Simulation summary

According to HSE12s, Cl6HfLi2 (No. 148) has a computed smallest valence-to-conduction band gap at the same k-point of 5.808 eV.
According to DD-RSH-CAM, AsAuO2 (No. 11) has a computed smallest valence-to-conduction band gap at the same k-point of 3.248 eV.
According to LDA, NaSScSe (No. 160) has a computed smallest valence-to-conduction band gap at the same k-point of 1.947 eV.
At the mBJ level, α-NSe (at 0.5 GPa) shows a computed smallest valence-to-conduction band gap at the same k-point of 2.273 eV.
According to Hartree-Fock, Ag2CO3 (No. 11) (-1.5% biaxial strain in the (010) plane) has a computed smallest valence-to-conduction band gap at the same k-point of 10.98 eV.
At the r2SCAN level, HfZr2PtS8 (C2/m) shows a computed smallest valence-to-conduction band gap at the same k-point of 0.964 eV.
According to LDA, Br6GaRb2Sc (No. 148) has a computed smallest valence-to-conduction band gap at the same k-point of 2.061 eV.
According to r2SCAN, Cd4SnGeO8 (C2/m) (+1.5% biaxial strain in the (010) plane, other dimensions held) has a computed smallest valence-to-conduction band gap at the same k-point of 0.774 eV.